We ran DFT (PBEsol) on indium monoarsenide (F-43m, no. 216) (under uniaxial tension along [100], all other stress components relaxed) (remark: the same calculation in r2SCAN missed its lab check) and found that its ideal tensile strength (first maximum of the true stress) is 13.3 GPa.